Ca3PbSe4(102) (#139) by r2SCAN+rVV10 => specific surface energy 0.65 J m-2